DFT results

When the (100) surface plane of In2Au6Pd (C2/m) (d_slab = 8.9 Å) is calculated with DFT (LDA) (remark: doubtful: it includes the strain energy of another functional's geometry), the surface formation energy is 1.41 J/m².
When Ni9CeSi2 (I4_1/amd) is calculated with hybrid DFT (HSE06), the density of states N(E) averaged over approximately EF ± 0.4 eV is 0.458 states/eV per atom.
When PtNiS4 (P2/m) is calculated with HSE06+D3(BJ), the density of states N(E) averaged over approximately EF ± 0.2 eV is 0.115 states/eV per atom.
We ran MGGAC on a lutetium-for-tantalum substitution (Lu_Ta) (14-fold site) in Ta2Se (P4/nmm) (1-in-16 replacement) and found that its density of states N(E) averaged over approximately EF ± 0.4 eV is 0.474 states/eV per atom.
When HfGe2 (P6_222) is calculated with PET-OMAD-S (machine-learned potential), the heat of formation is -0.53 eV per atom.
When LiCsTeCl6 (P312) is calculated with BLYP+D3(BJ), the electron effective mass is 2.29 mₑ.
We ran MS0 on Ca2AgAuAs2 (P-6m2) (remark: doubtful: it includes the strain energy of another functional's geometry) and found that its heat of formation is -0.89 eV per atom.
We ran hybrid DFT (HSE06) on a neutral zinc-on-palladium antisite (Zn_Pd) (next to 4 Mo and 8 Pd) in ZnPd6Mo (P4/mmm) (supercell size: 32 atoms) and found that its density of states N(E) averaged over approximately EF ± 0.4 eV is 0.349 states/eV per atom.
We ran r²SCAN+rVV10 on the (100) surface plane of Sn2SbSe4 (Fdd2) (d_slab = 10.4 Å) and found that its work function φ is 5.30 eV.
We ran DFT (r2SCAN) on a neutral vacancy on the calcium sublattice (V_Ca) in MnMg2CaSe4 (Fmmm) (32-atom simulation cell, with respect to the elemental phases) and found that its E_f is 5.06 eV.
We ran r²SCAN-L on a nickel-for-iridium substitution (Ni_Ir) in B2 AlIr (Pm-3m) (1-in-16 replacement) (remark: doubtful) and found that its density of states N(E) averaged over approximately EF ± 0.4 eV is 0.299 states/eV per atom.
When a lead-for-tin substitution (Pb_Sn) in Sn4AgPd (P4/mmm) (1-in-16 replacement) is calculated with DFT (PBEsol), the substitution energy is 0.29 eV.
When Bi4PtNi3Ti3 (Cm) is calculated with hybrid DFT (HSE06), the average nearest-neighbor distance around Pt (CN = 7) is 2.674 angstrom and the average nearest-neighbor distance around Ni (CN = 7) is 2.581 angstrom.
When a lead-for-phosphorus substitution (Pb_P) (site 6 of 8) in BaP10 (Cmc2_1) (1-in-60 replacement) is calculated with DFT (PBEsol), the substitution energy is 1.41 eV.
Experiment gives Hf0.5Ti0.5O2 (orthorhombic, Pbcn) an optical gap of 3.42 eV (film, annealed, indirect allowed transition, XPS Hf:Ti 0.38:0.62, optical absorption). We ran hybrid DFT (HSE06) on a neutral titanium self-interstitial (Ti_i) in ordered Hf0.5Ti0.5O2 (Pnc2) (supercell size: 24 atoms) and found that its calculated largest energy gap near the Fermi level is 2.812 eV, its calculated gap between the highest occupied and lowest unoccupied levels is 0.963 eV, its total spin moment per cell is 0.000 μB and its highest spin moment of any atom is 0.574 μB.
When Ir2YO6 (P-31m) is calculated with DFT (r2SCAN), the total magnetic moment per atom is 0.33 μB/atom.